Simulation summary

Al<sub>8</sub>Pd<sub>4</sub>Th (I4/mmm), at the lattice parameters of ThCu<sub>4</sub>Al<sub>8</sub> / AM05 / DOS near E<sub>F</sub> (about ±0.4 eV): 0.324 states/eV per atom
S<sub>4</sub>SnW (Pmma), +1% strain applied along the [010] axis / r2SCAN+rVV10 (remark: doubtful: it relaxed to a cell whose proportions differ from the given one's by over 8%) / DOS near E<sub>F</sub> (about ±0.4 eV): 0.285 states/eV per atom / strain-induced change in total energy: 0.904 meV/atom / tension-positive uniaxial stress: 1.444 GPa
C<sub>8</sub>Hf<sub>5</sub>Nb<sub>3</sub> (P4/mmm), under biaxial strain of +1.5% in the (100) plane / DFT-LDA / DOS near E<sub>F</sub> (about ±0.4 eV): 0.254 states/eV per atom
ordered W<sub>0.75</sub>Mo<sub>0.25</sub>Ge<sub>0.25</sub>Si<sub>1.75</sub> (Pmm2), shear strain of +2.25% between the [001] and [010] directions / r2SCAN meta-GGA / DOS near E<sub>F</sub> (about ±0.4 eV): 0.110 states/eV per atom / strain-induced change in total energy: 4.520 meV/atom / tangential stress: 4.729 GPa
Ba<sub>3</sub>Se<sub>9</sub>Ti<sub>2</sub>Zr (P4mm), under biaxial strain of -2.4% in the (100) plane / r2SCAN meta-GGA / DOS near E<sub>F</sub> (about ±0.4 eV): 0.188 states/eV per atom
simple cubic Si, starting from the R-3m structure / DFT-LDA / DOS near E<sub>F</sub> (about ±0.4 eV): 0.435 states/eV per atom / relative total energy (Pm-3m phase taken as zero): 2.37 meV/atom
ordered TiGe<sub>0.25</sub>Si<sub>1.75</sub> (C2), +2% strain applied along the [001] axis / DFT (PBEsol) (remark: doubtful: the average over energy may be far from the value at the Fermi level itself, and can even change the other way) / DOS near E<sub>F</sub> (about ±0.4 eV): 0.358 states/eV per atom
Al<sub>3</sub>B<sub>5</sub>N<sub>8</sub> (P3m1) / r2SCAN+D3(BJ)-ATM+SOC / DOS near E<sub>F</sub> (about ±0.4 eV): 0.155 states/eV per atom